{"formula": "amorphous Ga-Zn mixed oxide with a molar Ga-to-Zn ratio of 1:1", "case": "O atom (bonded to 1 Ga and 2 Zn; 2.78 Å from the defect) at an O vacancy holding two H (charge +2; as one H on metal and a hydroxyl; the missing O was bonded to 1 Ga and 2 Zn; nearest metals Ga at 1.7 Å, Zn at 2.1 Å, Zn at 2.1 Å, Zn at 2.9 Å and Zn at 3.8 Å)", "xc": "LAK on r2SCAN geometries", "remark": "such values missed their lab check; a learned potential made the glass", "quadrupole coupling C_Q of ¹⁷O [MHz]": 4.94}
{"formula": "amorphous Ga-Zn mixed oxide with a molar Ga-to-Zn ratio of 1:5", "case": "O atom (bonded to 4 Zn at 1.87 to 2.05 Å), defect-free, melt-quenched sample 7", "xc": "LAK on r2SCAN geometries", "remark": "such values missed their lab check; a learned potential made the glass", "quadrupole coupling C_Q of ¹⁷O [MHz]": 2.48}
{"formula": "a-InGaZnO (In:Ga:Zn = 2:3:1)", "case": "O atom (bonded to 3 In and 1 Ga; to 2 In and 1 Ga without the defect; 2.76 Å from the defect) at interstitial H (charge -1; as a hydroxyl; nearest metals Ga at 2.5 Å, In at 2.7 Å, In at 2.8 Å, In at 3.0 Å and Ga at 3.0 Å)", "xc": "r²SCAN", "remark": "such values missed their lab check; a learned potential made the glass; it may ionize in a larger cell; metals trap two of the electrons, and in HSE06 such forms are almost never as stable as charge +1", "quadrupole coupling C_Q of ¹⁷O [MHz]": -2.98, "field-gradient asymmetry η": 0.81}
{"formula": "amorphous In-Zn oxide (In:Zn = 1:1)", "case": "O atom (bonded to 3 In and 1 Zn at 1.99 to 2.20 Å), defect-free, quenched sample 5", "xc": "LAK on r2SCAN geometries", "remark": "such values missed their lab check; a learned potential made the glass; the sign means little, as η is near 1", "quadrupole coupling C_Q of ¹⁷O [MHz]": -1.26}
{"formula": "a-InGaZnO (In:Ga:Zn = 1:4:1)", "case": "O atom (bonded to 2 Ga and 1 Zn; 2.67 Å from the defect) at interstitial H (charge -1; as H on metal; nearest metals Ga at 1.6 Å, Ga at 2.1 Å, In at 3.1 Å, Ga at 3.3 Å and Ga at 3.4 Å)", "xc": "LAK on r2SCAN geometries", "remark": "such values missed their lab check; a learned potential made the glass; usually not the lowest form at this charge; includes a lasting rearrangement of the glass", "quadrupole coupling C_Q of ¹⁷O [MHz]": 5.52}
{"formula": "amorphous In-Zn mixed oxide with a molar In-to-Zn ratio of 2:1", "case": "O atom (bonded to 3 In at 2.11 to 2.24 Å), defect-free, melt-quenched sample 4", "xc": "r2SCAN with semicore states", "remark": "such values missed their lab check; a learned potential made the glass", "quadrupole coupling C_Q of ¹⁷O [MHz]": -3.82}
{"formula": "am-Ga2O3", "case": "O atom (bonded to 3 Ga at 1.83 to 2.04 Å), defect-free, melt-quenched sample 8", "xc": "r2SCAN with semicore states", "remark": "such values missed their lab check; a learned potential made the glass", "quadrupole coupling C_Q of ¹⁷O [MHz]": 5.37}
{"formula": "a-InGaZnO (In:Ga:Zn = 2:1:3)", "case": "O atom (bonded to 1 In and 3 Zn; 3.80 Å from the defect) at an O vacancy holding two H (charge +2; as one H on metal and a hydroxyl; the missing O was bonded to 4 In; nearest metals In at 2.2 Å, In at 2.2 Å, In at 2.5 Å, Zn at 3.0 Å and In at 3.1 Å)", "xc": "LAK on r2SCAN geometries", "remark": "such values missed their lab check; a learned potential made the glass; includes a lasting rearrangement of the glass", "quadrupole coupling C_Q of ¹⁷O [MHz]": -1.71}
{"formula": "a-InGaZnO (In:Ga:Zn = 2:1:1)", "case": "O atom (bonded to 3 In and 1 Zn; 2.86 Å from the defect) at an O vacancy with one H 2.9 Å away (charge -1; as H on metal; the missing O was bonded to 2 In, 1 Ga and 1 Zn; the metals nearest to the vacant site are Ga at 1.6 Å, In at 1.9 Å, Zn at 2.3 Å, In at 2.3 Å and Zn at 3.0 Å)", "xc": "HSE06 on r2SCAN geometries", "remark": "such values missed their lab check; a learned potential made the glass; it may ionize in a larger cell; metals trap two of the electrons, and in HSE06 such forms are almost never as stable as charge +1", "quadrupole coupling C_Q of ¹⁷O [MHz]": -2.99}
{"formula": "a-InGaZnO (In:Ga:Zn = 3:2:1)", "case": "O atom (bonded to 2 In and 1 Ga; 3.02 Å from the defect) at an O vacancy holding one H (charge +1; as H on metal; the missing O was bonded to 2 In, 1 Ga and 1 Zn; nearest metals Ga at 1.9 Å, Zn at 2.1 Å, In at 2.3 Å, In at 2.7 Å and In at 3.2 Å)", "xc": "HSE06 on r2SCAN geometries", "remark": "such values missed their lab check; a learned potential made the glass", "quadrupole coupling C_Q of ¹⁷O [MHz]": 3.04}
{"formula": "am-In2O3", "case": "O atom (bonded to 3 In; 2.85 Å from the defect) at interstitial H (charge -1; as a hydroxyl; nearest metals In at 2.5 Å, In at 2.6 Å, In at 2.6 Å, In at 2.7 Å and In at 3.0 Å)", "xc": "r²SCAN", "remark": "such values missed their lab check; a learned potential made the glass; it may ionize in a larger cell; metals trap two of the electrons, and in HSE06 such forms are almost never as stable as charge +1; includes a lasting rearrangement of the glass; the sign means little, as η is near 1", "quadrupole coupling C_Q of ¹⁷O [MHz]": 3.95, "field-gradient asymmetry η": 0.97}
{"formula": "amorphous In-Zn mixed oxide with a molar In-to-Zn ratio of 1:3", "case": "O atom (bonded to 4 Zn; 2.84 Å from the defect) at an O vacancy holding one H (charge -1; as H on metal; the missing O was bonded to 2 In and 2 Zn; nearest metals Zn at 1.9 Å, In at 1.9 Å, Zn at 2.1 Å, In at 2.4 Å and Zn at 2.7 Å)", "xc": "HSE06 on r2SCAN geometries", "remark": "such values missed their lab check; a learned potential made the glass; it may ionize in a larger cell; metals trap two of the electrons, and in HSE06 such forms are almost never as stable as charge +1", "quadrupole coupling C_Q of ¹⁷O [MHz]": 4.39}